compound; space group; case; theory; two-signed Seebeck coefficient at 900 K [μV K⁻¹]
SnPt2SiSe2; R3, rhombohedral; temperature: 900, bands: hse06, doping: 19; Boltzmann transport in two models of scattering (r2SCAN's bands fitted to HSE06's, with spin-orbit coupling); -329